First-principles data

| Formula | Case | Method | Remark | N 1s binding energy (referenced to the vacuum level of the adsorbate-free surface, calibrated to one measured line) [eV] | N 1s core-level shift with respect to the substrate line [eV] |
|---|---|---|---|---|---|
| (10-10) surface of β-Si3N4 with NH2 and NH coverages of 4.5 and 4.5 nm⁻² | surface N atom (bonded to 2 H, and to O of the adsorbate; donating an H bond to N; 0.6 Å above the adsorbate-free surface's top heavy atom) beside reacted O3 (split into H2NO (with NH2 from the slab, with no bond to the surface) and O2 (on Si)), surface concentration Γ = 0.76 nm⁻² | HSE06 ΔSCF on r2SCAN+rVV10 geometries | its lab check passed, but had no case like this; other products may be lower; less sure, as electrons probably drifted into a level that the hole pulls down | 405.24 | 3.84 |